First-principles data

[HSE06-D3(BJ)//r2SCAN+rVV10] amorphous TiO2 with 4.1 OH per nm², reaction O-[C6H11]* + HfCl4 → O-HfCl3* + [C6H11]Cl at a full inhibitor layer of 3-hexyne (bound by hexyne + H* → C6H11*; 2.7 per nm²), less one molecule per cell,, 1.46 nm² cell (remark: not checked against measurements; from a constrained structure, not a true saddle; one patch of a glass that a learned potential made): apparent barrier (transition state vs. separated reactants) = -0.03 eV, activation energy from the adsorbed state = 2.40 eV
[DFT (PBEsol)] Ru (P6_3/mmc, no. 194), substitutional Hf on the Ru site at a prismatic ⟨a⟩ edge dislocation, b = 1/3⟨11-20⟩, ξ ∥ [0001], gliding on (1-100), periodic images of the defect 8.5 Å apart along the line: Hf nearest-neighbour distance in bulk = 2.69 Å, net charge on the hafnium atom from Löwdin population analysis, in the bulk = -0.04 e
[r2SCAN-D4//ωB97X-D3(BJ)] HfCl3⁻ formation through loss of neutral SiH3 in DEA to gaseous Hf(SiH3)Cl3 (remark: not checked against measurements): E_th (thermochemical, 0 K) = 1.40 eV
[r2SCAN on r2SCAN+rVV10 geometries] bare Mo(110) slab, O atom (bonded to 3 Mo of the surface) of reacted CO2 (split into O (on Mo) and CO (on Mo)), adsorbed at an areal density of 0.89/nm² (remark: other products may be lower): Bader charge on O in the ground state = -1.10 e, final-state Bader charge of O, including the core-hole charge = -0.76 e, Bader electron gain ΔN of the adsorbate in response to core ionization (overestimates the transferred charge) = 0.68
[DFT (PBEsol)] wurtzite AlN alloyed with Y at 16.7% of the cation sites, (0001) film, -1% epitaxial strain, one Al40Y8N48 SQS supercell (remark: the same calculation in r2SCAN+rVV10 missed its lab check): electronic dielectric constant in the basal plane = 5.14, ε_∞,∥ = 5.31
[scalar-relativistic r2SCAN] neutral O atom interacting with a neutral Ar atom in vacuum, lowest-energy electronic solution found, head-on encounter, energy as E_CM (remark: not checked against measurements): classical turning point at 1000 eV = 0.3437 Å, classical turning point at 3000 eV = 0.2097 Å
[transition-state theory on ωB97M-V//r2SCAN+rVV10] hydroxylated monoclinic ZrO2 (-111) surface with a bridging OH density of 4.5 nm⁻², reaction O-H* + HfCp(OMe)3 → O-Hf(OMe)3* + CpH (HfCp(OMe)3 = (cyclopentadienyl)trimethoxohafnium), lateral cell area 1.33 nm², under 10 Pa of gas (remark: not checked against measurements): Arrhenius-form activation energy for release of the gaseous product from the surface at 250 °C = 0.62 eV, log10(k_des/s⁻¹) of the gaseous product at 250 °C = 9.9
[LAK on r2SCAN geometries] amorphous InGaZnO4 of low density (4.75 g/cm³), In atom (neighbours O at 2.07, 2.07, 2.10, 2.13 and 2.30 Å; nearest metal Zn at 2.82 Å; 2.6 Å from the defect) at an O vacancy holding one H (charge 0; as H on metal; the missing O was bonded to 2 In, 1 Ga and 1 Zn; nearest metals Zn at 2.0 Å, Ga at 2.2 Å, In at 2.6 Å, In at 2.9 Å and Ga at 3.2 Å) (remark: not checked against measurements; a learned potential made the glass; the isotropic part lacks core polarization; this form is never the stable one in HSE06): isotropic ¹¹⁵In HFCC = 305 MHz, principal ¹¹⁵In hyperfine coupling constant of least magnitude = 298 MHz, ¹¹⁵In hyperfine interaction along the principal axis of second-strongest coupling = 298 MHz, principal value of A(¹¹⁵In) with the largest magnitude = 318 MHz
[r2SCAN with HSE06 band edges + a polaron self-interaction correction] alpha-quartz SiO2, carbon replacing silicon: zero-phonon line for electron capture in charge state +1 = 5.78 eV, lattice relaxation energy for electron capture by the +1 charge state = 2.75 eV, mean phonon energy ħω for electron capture at q = +1 = 60 meV, Huang–Rhys factor (lower bound) for electron capture in the +1 charge state = 45.8, classical electron capture barrier for charge state +1 = 0.83 eV, luminescence band width at 300 K for capture of an electron by the defect with charge +1 = 1.06 eV
[DFT-LDA] polar o-HfO2 with 6.25% of the cations replaced by Al and 1.56% of the O sites left vacant as compensation, coherent with the (111) plane of the polar phase at -1% biaxial strain, in its own most stable orientation, one SQS supercell (Hf30Al2O63) (remark: not checked against measurements): film energy relative to the polar orthorhombic phase (Pca2_1) film = 0.0 meV per formula unit
[r2SCAN+rVV10] polar o-ZrO2 with 6.25% of the cations replaced by La and 1.56% of the O sites left vacant as compensation, (001) film, +3% epitaxial strain, one Zr30La2O63 SQS supercell: volume/cation = 36.08 Å^3, d_polar, anion average, referenced to fluorite sites = 0.224 Å, average biaxial film stress σ_f (compressive negative) = 9.6 GPa
[B2GP-PLYP-D3(BJ)//ωB97X-D3(BJ)] electron-impact cracking of GeCl3(NH2) gas to GeCl2(NH2)⁺ + Cl + 2e⁻ (remark: not checked against measurements): E_th (thermochemical, 0 K) = 11.47 eV
[DLPNO-CCSD(T)/CBS//B3LYP-D4 plus ωB97M-V/SMD solvation] Si(OH)2F-H + H2O2 reaction (Si–H oxidation, aqueous), 3 more waters included explicitly, 1 mol dm⁻³ etchant, oxidation proceeds stepwise (remark: this method missed its lab check): relative Gibbs energy of the pre-reactive complex (25 °C, separated reactants as zero) = 20.5 kJ mol⁻¹, ΔG_TS1 vs. isolated reactants (Si–O bond making plus 2 H transfers, T = 25 °C) = 76.4 kJ mol⁻¹, ΔG(separated reactants → intermediate adduct) at 25 °C = 61.1 kJ mol⁻¹, Gibbs energy of the second transition state relative to the separated reactants (H-O forms, Si-H breaks, O-O breaks and 2 H transfers, 25 °C) = 108.6 kJ/mol, Gibbs free energy change from the separated reactants to the product complex at 25 °C = -441.9 kJ mol⁻¹
[rev-vdW-DF2] the reaction Sc(N(CH3)2)2* + H* → Sc(N(CH3)2)* + HN(CH3)2* on Al/Sc-terminated Al3Sc(111) (remark: this method missed its lab check; the saddle is only one stage's, and another may be higher; DFT didn't follow the whole path): activation energy relative to the separately adsorbed reactants = 1.29 eV
[r2SCAN molecular dynamics] bare W(110), one impact of a neutral 50 eV Ar atom, incident along the normal, on a line that passes 0.87 Å from W at the top and 0.84 Å from W 2.1 Å below the top, slab at 0 K, depths below the host's highest atom, negative above it (remark: one trajectory, not a mean): slab kinetic energy at 24 fs = 6.17 eV, slab kinetic energy at 30.2 fs = 13.27 eV, slab kinetic energy at 44.3 fs = 17.13 eV, slab kinetic energy at 56.2 fs = 13.34 eV, slab kinetic energy at 62 fs = 12.88 eV, slab kinetic energy at 73.5 fs = 11.36 eV
[HSE06 on r2SCAN geometries] N-doped Si (Fd-3m, 7.7×10²⁰ cm⁻³, 1.56 at.% substitutional N), ordered neutral dopants, r2SCAN lattice parameters of the pristine host, site symmetry 3m, spin-orbit coupling neglected (remark: not checked against measurements): calculated band gap E_g of the undoped host = 1.142 eV